Computed values

When Al2O3 [No. 167] (corundum lattice, loaded perpendicular to (10-10) at constant lateral cell dimensions) is calculated with r²SCAN (remark: on a k-mesh that may miss the band edges), the calculated band-gap energy at 13.4% tensile elongation is 5.00 eV, the calculated band-gap energy at 15% tensile elongation is 4.78 eV and the calculated band-gap energy at 18% tensile elongation is 4.38 eV.
We ran GGA-PBEsol on antipolar o-ZrO2 (Pbca) with 6.25% Sc cation substitution compensated by 1.56% vacancies on the O sublattice (epitaxially strained to the (111) plane of the polar phase at -2% biaxial strain, in its own lowest-energy orientation, single Zr30Sc2O63 SQS) (remark: not checked against measurements) and found that its smallest pseudocubic lattice constant is 4.997 Å, its middle pseudocubic lattice parameter is 5.047 Å and its longest cell edge in the pseudocubic setting is 5.199 Å.
We ran harmonic transition-state theory on optB88-vdW//rev-vdW-DF2 on AlClI3(a) → AlI3(a) + Cl(a) on CoAl(110)-Al/Co (remark: the same calculation in rev-vdW-DF2 missed its lab check on barriers; a lower path, on which other bonds change too, may exist; the saddle is mainly another motion than the bond's breaking) and found that its log10 of the forward rate constant in s⁻¹ at 200 °C is 6.1, its log10 of the forward rate constant in s⁻¹ at 300 °C is 7.2 and its log10 of the forward rate constant in s⁻¹ at 400 °C is 7.9.
When atomic S on the Si-terminated C54-TiSi2(111) surface (axes a < b < c, 1.5 S atoms/nm², most stable site) is calculated with BEEF-vdW on rescaled rev-vdW-DF2 geometries (remark: the same calculation in rev-vdW-DF2 missed its lab check on pure metals; the clean surface is partly reconstructed), the energy change on adsorbing one sulfur atom from gaseous H2S, leaving H2 in the gas phase (negative if energy is released) is -1.23 eV.
We ran HSE on Sb replacing Se in cristobalite-like GeSe2 [No. 122] and found that its minimum Sb–Ge interatomic distance in charge state +1 is 2.68 Å, its off-center distance of the Sb dopant, charge state +1 is 0.93 Å, its minimum Sb–Ge interatomic distance in charge state 0 is 2.61 Å, its off-center distance of the Sb dopant, charge state 0 is 0.47 Å, its minimum Sb–Ge interatomic distance in charge state -1 is 2.54 Å and its off-center distance of the Sb dopant, charge state -1 is 0.37 Å.
When the reaction O-[C3H9Si]* + HfCp(NMe2)3 → O-Hf(C5H5)(NMe2)2* + [C3H9Si]NMe2 (HfCp(NMe2)3 = (cyclopentadienyl)tris(dimethylamido)hafnium) at a full inhibitor layer of (dimethylamino)trimethylsilane (bound by SiMe3(NMe2) + H* → SiC3H9* + C2H7N; 2.8 per nm²), less one molecule per cell, on a-SiO2 with an OH site density of 4.1 sites/nm² (1.45 nm² supercell, gas pressure 10 Pa) is calculated with transition-state theory on rev-vdW-DF2//r2SCAN+rVV10 (remark: not checked against measurements; one patch of a glass that a learned potential made; the slab has a lower form; with estimated vibrations), the log10 of the surface reaction rate constant relative to the adsorbed state, k in s⁻¹, T = 250 °C is -15.2.
We ran RPBE ΔSCF on r2SCAN+rVV10 geometries on an N atom (bonded to 2 F, and to 2 Cu of the surface) of intact adsorbed NF2 on adsorbate-free Cu (111) facet (adsorption density 1.14 nm⁻²) (remark: its lab check passed, but had no case like this) and found that its N 1s XPS peak position on a Fermi-referenced binding-energy scale calibrated with one measured line is 400.61 eV.
We ran PBE0-D3(BJ)//ωB97X-D3(BJ) on the gas-phase ion-pair formation e⁻ + RuHCl → RuCl⁺ + H⁻ + e⁻ (remark: not checked against measurements; a ground state's spin is unsure) and found that its thermochemical threshold Eth(0 K) is 9.92 eV.
We ran LAK + Boltzmann transport with a constant mean free path on B2 CdSr (r2SCAN-relaxed structure) (remark: not checked against measurements) and found that its Δρ⊥/ρ0 (orbital, averaged over three axes, Bλ = 100 T·nm) is 1.5 %, its Δρ⊥/ρ0 (orbital, averaged over three axes, Bλ = 1000 T·nm) is 31 %, its longitudinal Lorentz-force magnetoresistance Δρ/ρ0 (three-axis mean, B × mean free path = 100 T nm) is 0.38 % and its longitudinal Lorentz-force magnetoresistance Δρ/ρ0 (three-axis mean, B × mean free path = 1000 T nm) is 6.8 %.
When Hg replacing Si in 4H-SiC [No. 186] (at the h site of Si, total magnetic moment 2 μ_B for q = 0 and 1 μ_B for q = -1) is calculated with r²SCAN (remark: the carrier changes its orbital on the way; such barriers missed their lab check, and real ones can be far lower), the nonradiative hole capture barrier in the Marcus approximation, charge state -1 before capture is 0.30 eV.
When aqueous [Hf(OH)2(H2O)6]²⁺ (dodecahedral, singlet) is calculated with B3LYP-D4/C-PCM with no outer waters, the bond distance d(O–H) for the H with the most positive atomic charge is 0.971 Å, the ZPVE is 460.3 kJ mol⁻¹ and the coordination number of Hf is 8.
When Pt on Ti's site in alpha-Ti [P63/mmc] is calculated with RPBE (remark: the same calculation in PBEsol missed its lab check), the minimum principal component of the elastic dipole tensor (positive = expansive) is -3.2 eV, the P2, elastic dipole tensor eigenvalue with P1 ≤ P2 ≤ P3 (positive for expansion) is -3.2 eV and the P1 (elastic dipole principal values ordered P1 ≥ P2 ≥ P3, positive for dilatation of the crystal) is -2.9 eV.
When N migration at Ru(0001) (toward the bulk) (1.7 N nm⁻², initial state: lowest-energy site ≤ 2.15 Å deep, final state: lowest-energy site 2.15–4.3 Å deep) is calculated with rev-vdW-DF2 + harmonic transition-state theory, the common logarithm of the first-order rate constant (s⁻¹) at 200 °C is -13.2, the common logarithm of the first-order rate constant (s⁻¹) at 300 °C is -8.7 and the common logarithm of the first-order rate constant (s⁻¹) at 400 °C is -5.4.
When an O atom (neighbours In at 2.05 Å (which has 5 O), In at 2.17 Å (5 O), In at 2.18 Å (6 O), In at 2.26 Å (6 O); 3.9 Å from the defect) at interstitial H (charge -1; as H on metal; nearest metals In at 1.8 Å, In at 1.9 Å, Ga at 3.1 Å, Ga at 3.3 Å and In at 3.3 Å) in amorphous In-Ga-Zn oxide (In:Ga:Zn = 10:1:1) is calculated with r²SCAN (remark: such values missed their lab check; a learned potential made the glass; usually not the lowest form at this charge; includes a lasting rearrangement of the glass; the sign means little, as η is near 1), the nuclear quadrupole coupling constant C_Q of ¹⁷O is -1.90 MHz and the EFG asymmetry parameter η is 0.76.
When the aqueous reaction HF + H9N3O2Si3 (SMILES O[Si]1(O)N[SiH2]N[SiH2]N1) → SiF(OH)2(NHSiH2NHSiH2NH2) (solutes in molecular (undissociated) form, 1 M in pure water, implicit solvation only) is calculated with ωB97M-V/SMD//B3LYP-D4 (remark: checked against only a few measurements; the continuum hydrates HF too weakly), the ΔG_rxn at 25 °C is -70.0 kJ mol⁻¹ and the electronic energy of reaction is -112.8 kJ mol⁻¹.
When the gas-phase reaction In(CF3)3 → In(CF3)2 + CF3 is calculated with ωB97M-V//PBE0-D3(BJ) (remark: not checked against measurements), the bond dissociation enthalpy (BDE) at 298 K is 246.6 kJ mol⁻¹, the reaction Gibbs free energy at 298 K and 1 bar is 197 kJ mol⁻¹, the reaction Gibbs free energy at 500 K and 1 bar is 160 kJ mol⁻¹ and the reaction Gibbs free energy at 700 K and 1 bar is 125 kJ mol⁻¹.